We ran PET-OMAD-S (machine-learned potential) on AgY2Ge [#38] and found that its lowest optical phonon at the zone centre (negative if imaginary) is 95.26 cm⁻¹.

We ran r²SCAN on GaAg2NaCl6 [#146] and found that its lowest optical phonon at the zone centre (negative if imaginary) is 34.76 cm⁻¹.